Calculations on hexagonal WTaO$_4$ in P$\bar{6}$m2, No. 187 with r2SCAN (remark: doubtful: it includes the strain energy of another functional's geometry) yield an energy of formation of -2.2 eV per atom.
Calculations on ScGaO3 in R32 with MACE-MPA-0 (machine-learned potential) yield an energy of formation of -2.8 eV per atom.
Calculations on orthorhombic KLaSi$_4$ in Pmmm, No. 47 with MACE-MPA-0 (machine-learned potential) yield an energy of formation of -0.2 eV per atom.
Calculations on tetragonal CrZrHfN$_3$ in I4mm, No. 107 with WC (remark: doubtful: it includes the strain energy of another functional's geometry) yield an energy of formation of -1.4 eV per atom.
Calculations on monoclinic HfZr$_2$SnSe$_8$ in Cm, No. 8 with r²SCAN+D3(BJ) yield an energy of formation of -1.3 eV per atom.
Calculations on monoclinic Au$_2$CuInSn$_4$ in P2/m, No. 10 with PBEsol yield an energy of formation of -0.1 eV per atom.
Calculations on SnSiGe2 in P-4m2 with r2SCAN yield an energy of formation of 0.1 eV per atom.
With PBE, we obtain for monoclinic ordered PtNiSi$_{0.5}$Ge$_{1.5}$ in Pm, No. 6 (remark: doubtful: it includes the strain energy of another functional's geometry) an energy of formation of -0.4 eV per atom.
With PBE, we obtain for rhombohedral SnPbS$_2$ in R$\bar{3}$m, No. 166 (remark: doubtful: it includes the strain energy of another functional's geometry) an energy of formation of -0.5 eV per atom.
With PBE+D3(BJ), we obtain for hexagonal SrAuBi in P6$_3$/mmc, No. 194 (remark: doubtful: it includes the strain energy of another functional's geometry) an energy of formation of -0.7 eV per atom.
With PBE, we obtain for monoclinic Pd$_2$Au$_3$Cd$_2$Si$_3$ in P2/m, No. 10 (remark: doubtful: it includes the strain energy of another functional's geometry) an energy of formation of -0.1 eV per atom.
With LDA, we obtain for cubic iron diselenide (FeSe$_2$) in Pa$\bar{3}$, No. 205 (remark: doubtful: it includes the strain energy of another functional's geometry) an energy of formation of -0.5 eV per atom. When FeSe2 (phase not stated) is measured, the formation enthalpy is -108.7 kJ/mol, or -0.3755 eV/atom (298.15 K, derived from measured decomposition enthalpy at 857 K, decomposition calorimetry).
With PBEsol, we obtain for rhombohedral V$_2$CoNiSi$_2$ in R3m, No. 160 an energy of formation of -0.5 eV per atom.
Calculations on trigonal CdSiAsI in P3m1, No. 156 with rev-vdW-DF2 yield an energy of formation of 0.2 eV per atom.
Calculations on Ba2SnTiO6 in P4mm with PBE yield an energy of formation of -2.6 eV per atom.
Calculations on rhombohedral ordered MnSe$_{0.5}$Te$_{0.5}$ in R$\bar{3}$m, No. 166 with PBEsol yield an energy of formation of -0.1 eV per atom.
Calculations on trigonal BVC$_2$ in P3m1, No. 156 with PBE yield an energy of formation of 0.4 eV per atom.
With MACE-MPA-0 (machine-learned potential), we obtain for trigonal ordered WSe$_{0.5}$Te$_{1.5}$ in P$\bar{3}$m1, No. 164 (remark: doubtful: it includes the strain energy of another functional's geometry) an energy of formation of -0.2 eV per atom.
With PBEsol, we obtain for CsSnF3 in Pm-3m an energy of formation of -2.5 eV per atom.
With r²SCAN+rVV10, we obtain for monoclinic ordered PtS$_{0.5}$Se$_{1.5}$ in C2/m, No. 12 (remark: doubtful: it includes the strain energy of another functional's geometry) an energy of formation of -0.4 eV per atom.
With PBEsol, we obtain for rhombohedral double perovskite Ba$_2$BiTaO$_6$ an energy of formation of -2.6 eV per atom.
Calculations on orthorhombic KYHf$_2$O$_6$ in Amm2, No. 38 with MACE-MPA-0 (machine-learned potential) yield an energy of formation of -3.4 eV per atom.
With PBE, we obtain for tetragonal Hf$_2$ZrSnO$_8$ in I$\bar{4}$2m, No. 121 an energy of formation of -2.9 eV per atom.
With PBEsol, we obtain for trigonal MgCu$_3$O$_4$ in P3m1, No. 156 an energy of formation of -1.0 eV per atom.
Calculations on rhombohedral ordered PbHf$_{0.5}$Ti$_{0.5}$O$_3$ in R3m, No. 160 with LAK (remark: doubtful: it includes the strain energy of another functional's geometry) yield an energy of formation of -2.8 eV per atom.
With LDA, we obtain for MoAs in P63/mmc (remark: doubtful: it includes the strain energy of another functional's geometry) an energy of formation of -0.3 eV per atom.
With PBEsol, we obtain for tetragonal Ba$_2$SnZrO$_6$ in P4/mmm, No. 123 an energy of formation of -2.9 eV per atom.
With PBE, we obtain for trigonal Mo$_2$Pt$_3$ in P$\bar{3}$m1, No. 164 (remark: doubtful: it includes the strain energy of another functional's geometry) an energy of formation of 0.1 eV per atom.
With PBE, we obtain for CuAlSn in I4mm an energy of formation of 0.1 eV per atom.
Calculations on trigonal SnSi$_5$Ge$_6$ in P3m1, No. 156 with LDA (remark: doubtful: it includes the strain energy of another functional's geometry) yield an energy of formation of 0.1 eV per atom.
With PBE+U, we obtain for rhombohedral Sr$_3$PdMnO$_6$ in R$\bar{3}$c, No. 167 an energy of formation of -2.4 eV per atom.
With vdW-DF-C09, we obtain for trigonal ordered NbS$_{1.5}$Se$_{0.5}$ in P3m1, No. 156 an energy of formation of -1.3 eV per atom.